With HSE06//r²SCAN+rVV10, we obtain for the GaN(0001) surface precovered with 3/4 ML OH and 1/4 ML H₂O atop Ga, with 1.9 HCl per nm² then adsorbed (1.05 nm² supercell) (remark: a rebuilt layer, which a real surface needn't reach; the polar slab has an unscreened field; the starting surface has a lower form) a shift of the vacuum level from the unmodified surface, relative to the potential deep in the slab of 0.43 eV.

With rev-vdW-DF2, we obtain for Si* adlayer on Al/Cu-terminated θ-CuAl₂(101) (supercell area of 1.41 nm²) (remark: not checked against measurements; the surface itself rearranges; lies above a mixture of thinner and denser layers in rev-vdW-DF2) an average formation energy per adsorbate with respect to SiH₄ and H₂ gases, 6.4 adsorbates/nm² of -0.18 eV and an average formation energy per adsorbate with respect to SiH₄ and H₂ gases, 8.5 adsorbates/nm² of -0.07 eV.

With LAK on r²SCAN geometries, we obtain for an H atom (neighbours Ga at 1.64 Å (which has 3 O), Ga at 1.80 Å (3 O); nearest O at 2.62 and 2.70 Å) at an O vacancy holding one H (charge 0; as H on metal; the missing O was bonded to 2 Ga and 1 Zn; nearest metals Ga at 1.7 Å, Ga at 1.9 Å, Zn at 2.3 Å, Zn at 3.0 Å and Zn at 3.3 Å) in non-crystalline Ga-Zn oxide of metal composition Ga:Zn = 1:1 (remark: a learned potential made the glass; it may ionize in a larger cell; this form is never the stable one in HSE06) a s contribution to the local spin moment in the PAW sphere of 0.012 electrons.

Calculations on C on O's site next to Zn on Al's site in α-Al2O3 (R-3c) (charge -1, spin 1, about C1 symmetry, nucleus: O with 4 Al at 1.84 to 1.97 Å, 2.71 Å from the atom with the most spin) with HSE06 yield a Np↑ − Np↓ in the atom's PAW sphere of 0.028 electrons.

With r²SCAN, we obtain for the S_C-V_Si complex in 4H-silicon carbide (hk pair with h on the C sublattice and k on the Si sublattice, net magnetic moment 2 μB when the charge is 0 and 1 μB when it is -1) (remark: the spin is unsure; such barriers missed their lab check, and real ones can be far lower) a Marcus-theory energy barrier to electron capture, initial charge 0 of 0.63 eV and a Marcus barrier for valence-band hole capture by the -1 charge state of 1.31 eV.

With ωB97M-V//ωB97X-D3(BJ), we obtain for the gas-phase protolysis Pt(CH3)3Cp + HBr → Pt(CH3)2CpBr + CH4 (remark: this method missed its lab check on activation energies) a H(TS) − ΣH(isolated starting reactants) at 298 K for step 1 of 2 on the singlet path of 97.9 kJ/mol.

With r²SCAN, we obtain for a Ga atom (bonded to 5 O; 3.27 Å from the defect) at an O vacancy holding two H (charge +2; as one H on metal and a hydroxyl; the missing O was bonded to 2 In and 1 Zn; nearest metals In at 1.8 Å, Zn at 2.5 Å, Zn at 2.7 Å, In at 2.8 Å and Zn at 3.2 Å) in amorphous 2:1:2 indium-gallium-zinc oxide (remark: not checked against measurements; a learned potential made the glass; the structure isn't a minimum in HSE06; includes a lasting rearrangement of the glass; without the cell's charged background, about 0.2 eV higher per unit of positive charge; with the core hole its sign may differ) an initial-state chemical shift of the Ga 1s binding energy from its mean in the defect-free film of 0.16 eV and an initial-state Ga 1s core-level binding energy shift relative to the same atom in the defect-free structure of 0.02 eV.

With rev-vdW-DF2, we obtain for MoBr₄* + Si* → MoBr₃* + SiBr* on Si-terminated Mo₃Si(110) with a Si precoverage of 8.9 per nm² (supercell area of 1.35 nm²) (remark: this method missed its lab check on clean surfaces' barriers; an adsorbed state may be short-lived; only an estimate, as no saddle converged) an Ea relative to separately adsorbed reactants of 0.77 eV.

With DD-r²SCAN, we obtain for the Al_Hf-V_O complex in baddeleyite-type hafnium oxide (3-coordinate O site, mean O–Hf bond length 2.08 Å, spin-only moments 0 μB (charge +1) and 1 μB (charge 0)) (remark: such values missed their lab check) an Eem for electron capture at q = +1 (vertical, if radiative) of 0.71 eV and a vertical optical ionization energy, electron to the conduction band, initial charge state 0 of 3.11 eV.

Calculations on N_O with added H near the a-HfO₂/a-InGaZn₄O₇ interface (a-InGaZn₄O₇ side of interface 1, d = 6.7 Å) with HISS (remark: one site in one model; includes a wider rearrangement of the stack; an unsure charge correction; its depth differs with its charge; the passivant doesn't stay bonded at the defect; not checked against measurements) yield a binding energy with respect to atomic H (positive = exothermic binding), q = +5 → +5 of 3.47 eV, a binding energy with respect to atomic H (positive = exothermic binding), q = +4 → +4 of 2.00 eV, a binding energy Eb referenced to an isolated H atom, positive for a bound state, for the Fermi level at the valence band maximum of amorphous InGaZn₄O₇ of 6.11 eV and a binding energy Eb referenced to an isolated H atom, positive for a bound state, for the Fermi level at the middle of the amorphous InGaZn₄O₇ band gap of 4.41 eV.

Calculations on a Ge dangling bond (backed by two Si and one Ge) near the interface of SiO2 on relaxed Si0.75Ge0.25(001) (1.4 Å into the Si0.75Ge0.25 from interface 1, total charge 0, reaction: Ge• + H2O → Ge-OH + H) with HISS + transition-state theory with a kT/h prefactor (remark: one path at one site in one model; the bonds that change differ from those named; the released atom ends up bonded, not free; more than one step, with one saddle converged; the products have a lower arrangement; not checked against measurements) yield a log10(k_reverse [s⁻¹]) at 125 °C, incl. ZPE of -0.5 and a log10(k_reverse [s⁻¹]) at 400 °C, incl. ZPE of 5.2.

With BEEF-vdW on rescaled rev-vdW-DF2 geometries, we obtain for one Mn atom filling a monovacancy 5.4 Å beneath the Cu(100) surface (remark: the same calculation in rev-vdW-DF2 missed its lab check on pure metals) a substitutional formation energy referenced to a free Mn atom and solid Cu of -3.00 eV.

Calculations on an isolated H adatom on clean wurtzite ZnO(101̄0) with transition-state theory on HSE06//r²SCAN+rVV10 with r²SCAN+rVV10's prefactor (remark: the same calculation in r2SCAN+rVV10 missed its lab check on barriers; the program warned about an electronic state) yield a single-path hopping rate in the most favorable direction at 25 °C of 1.5e-06 s⁻¹, a single-path hopping rate in the most favorable direction at 100 °C of 0.0094 s⁻¹, a single-path hopping rate in the most favorable direction at 250 °C of 210 s⁻¹ and a single-path hopping rate in the most favorable direction at 400 °C of 53000 s⁻¹.

Calculations on Ti solute in molybdenum monocarbide (P6̄m2, #187) (element-rich limits at μi = μi(pure element) or where a vacancy formation energy reaches zero, other compounds neglected) with optB86b-vdW on r²SCAN geometries (remark: not checked against measurements) yield an equilibrium interstitial diffusion activation energy Q in the Mo-rich limit, measured from its lowest-energy site of 8.96 eV and an equilibrium interstitial diffusion activation energy Q in the C-rich limit, measured from its lowest-energy site of 9.41 eV.

With r²SCAN, we obtain for oxygen vacancy with incorporated hydrogen near the interface between amorphous SiO₂ and the amorphous InGaZnO₄ beneath it (a-SiO₂ side of interface 2, d = 5.6 Å) (remark: one site in one model; one charge is only metastable; the same calculation in HSE06 missed its lab check) a +1/0 CTL referenced to the VBM of amorphous InGaZnO₄ of 2.84 eV.

Calculations on the Hf_Zr-Fᵢ complex in monoclinic zirconia (P2₁/c, #14) (charge -1, atom: F with 3 Zr at 2.18 to 2.44 Å and 6 O at 2.28 to 2.63 Å, part of the defect) with PBEsol ΔSCF on r²SCAN geometries (remark: such values missed their lab check, which had only other elements) yield a ΔEB(F 1s) relative to F_O (q = +1) of -1.85 eV.